DFT results

We ran r2SCAN on an O atom (bonded to 1 In, 1 Ga and 2 Zn; 3.15 Å from the defect) at interstitial H (charge +1; as a hydroxyl; nearest metals Ga at 2.3 Å, Zn at 2.5 Å, Zn at 2.9 Å, In at 3.0 Å and In at 3.1 Å) in amorphous phase of In-Ga-Zn-O with 2:2:1 cation stoichiometry (remark: such values missed their lab check; a learned potential made the glass) and found that its C_Q (e²qQ/h) of ¹⁷O is 1.31 MHz and its EFG tensor asymmetry is 0.33.
We ran r2SCAN on an In atom (with a share of the trapped electrons; neighbours O at 2.12, 2.23, 2.25 and 2.41 Å; nearest metal Zn at 2.58 Å; 1.67 Å from the defect) at an O vacancy (charge 0; the missing O was bonded to 1 In, 1 Ga and 1 Zn; nearest metals In at 1.7 Å, Zn at 2.0 Å, Ga at 2.1 Å, Zn at 2.8 Å and Ga at 3.1 Å) in InGaZnO$_4$ quenched into the amorphous state at 3 K ps⁻¹ (remark: a learned potential made the glass; it may ionize in a larger cell) and found that its change in atomic-sphere s occupancy Δn$_s$ (same atom, with the defect minus without) is 0.17.
We ran RPBE + Boltzmann transport on Li2RhGa (F-43m) (remark: the same calculation in r2SCAN missed its lab check) and found that its phonon contribution to the electrical resistivity at 295 K is 8.67 uOhm cm, its phonon contribution to the electrical resistivity at 373 K is 11.3 uOhm cm and its phonon contribution to the electrical resistivity at 673 K is 21.1 uOhm cm.
When the H$_{i}$–C$_{O}$ complex in α-Al$_2$O$_3$ (R$\bar{3}$c) (charge -1, C1 symmetry, atom: the defect's C, with 1 H and 4 Al as neighbours) is calculated with r2SCAN, the largest wavenumber from the one-atom partial Hessian (rest of the lattice frozen) is 1023 cm⁻¹, the middle principal Einstein frequency of the atom with the rest of the lattice held fixed is 933 cm⁻¹ and the Einstein-oscillator wavenumber ν̃_E for one atom vibrating along its axis of smallest force constant in an otherwise rigid lattice is 789 cm⁻¹.
When P$_{Ni}$ in fluorite-type NiSi$_2$ is calculated with PBEsol (remark: not checked against measurements), the one third of the trace of the isotropic elastic dipole tensor, Tr(P)/3 (positive if the defect expands the lattice) is 8.5 eV.
When an isolated Mo adatom on W(110) whose top layer contains Co at a fraction of 1/4 is calculated with transition-state theory on RPBE with PBEsol's prefactor (remark: not checked against measurements; the added element's arrangement is assumed; the prefactor is assumed, and may be tenfold off), the adatom-surface atom exchange rate per path at 25 °C is 9.5e-17 s⁻¹, the adatom-surface atom exchange rate per path at 100 °C is 5.1e-11 s⁻¹, the adatom-surface atom exchange rate per path at 250 °C is 0.00018 s⁻¹ and the adatom-surface atom exchange rate per path at 400 °C is 0.73 s⁻¹.
When Cl substituting for Al at the Σ7 (321)[-111] symmetric tilt grain boundary in CsCl-type RuAl (one solute atom per 1.00 nm²) is calculated with RPBE (remark: not checked against measurements), the solute segregation energy to the energetically preferred site from a substitutional site in bulk RuAl (negative if bound) is -1.06 eV.
When CF2C(O)CC(CF3)O adsorbed on Cu(111) is calculated with rev-vdW-DF2 (remark: this method missed its lab check), the reaction energy of formation from gaseous H$_2$O, CH$_4$, HF and H$_2$ is 10.72 eV.